r2SCAN, intrinsic part, bands filled at 300 K run on Ta₄CoSi (space group Cmme) finished: spin Hall conductivity in r2SCAN with the spin along its own flow = 227 ħ/e S/cm, spin Hall conductivity in r2SCAN = -814 ħ/e S/cm